Task: estimate the r²SCAN result for LiRhIn2 [Fm-3m].
Answer: energy of formation -0.50 eV/atom

In the lab, K2PdBr4 (P4/mmm) shows a formation enthalpy of -908.8 kJ/mol, or -1.346 eV/atom.
Q: What does PET-MAD-S 1.6 (machine-learned potential) give for dipotassium tetrabromopalladate [P4/mmm, #123]?
A: The energy of formation is -1.46 eV/atom.

Task: estimate the PET-OMAD-S (machine-learned potential) result for RbMgBi [P4/nmm].
Answer: energy of formation -0.49 eV/atom

Task: estimate the vdW-DF-cx result for SnCdO2 [P4mm].
Answer: energy of formation -1.10 eV/atom

Task: estimate the GGA-PBE result for lithium manganese arsenide (Li$_7$MnAs$_4$) [P-42m, #111].
Answer: energy of formation -0.50 eV/atom

Q: What does GGA-PBEsol give for zinc cadmium aluminum oxide (ZnCdAl$_4$O$_8$) [F-43m, #216]?
A: The energy of formation is -2.62 eV/atom.

Experiment gives RuSi (phase not stated) a formation enthalpy of -84.098 kJ/mol.
Task: estimate the MACE-MPA-0 (machine-learned potential) result for B2 ruthenium monosilicide.
Answer: energy of formation -0.64 eV/atom

Q: What does PET-OMat-S (machine-learned potential) give for AgPt3B [P6/mmm]?
A: The energy of formation is -0.22 eV/atom.

Q: What does SevenNet-0 (machine-learned potential) give for calcium lead niobium oxide (CaPbNb$_2$O$_6$) [P4/mmm, #123]?
A: The energy of formation is -2.34 eV/atom.

Task: estimate the GGA-PBEsol result for HfZrGe$_2$O$_8$ [I-4, #82].
Answer: energy of formation -2.72 eV/atom

Measurements on TlI (Cmcm) find a formation enthalpy of -29.7 kcal/mol (298 K).
Q: What does rev-vdW-DF2 give for rocksalt thallium monoiodide?
A: The energy of formation is -0.86 eV/atom.

Task: estimate the PBE+D3(BJ) result for the Al-Pb compound Al$_2$Pb [I4/mmm, #139].
Answer: energy of formation 0.24 eV/atom

Q: What does PW91 give for a sheet of PbSn3O4?
A: The energy of formation is -1.32 eV/atom.

Q: What does GGA-PBEsol give for the Cu-Ni-Sn compound CuNiSn$_2$ [P-3m1, #164]?
A: The energy of formation is -0.10 eV/atom.

Task: estimate the PET-OMat-S (machine-learned potential) result for the Pd-Fe compound PdFe$_2$ [C2/m, #12] (remark: not the ground state; doubtful: it relaxed to a cell whose proportions differ from the given one's by over 8%).
Answer: energy of formation 0.01 eV/atom

Experiment gives YSi (Cmcm) a formation enthalpy of -135 kJ/mol (298 K).
Task: estimate the SevenNet-0 (machine-learned potential) result for yttrium monosilicide [Fm-3m, #225].
Answer: energy of formation -0.43 eV/atom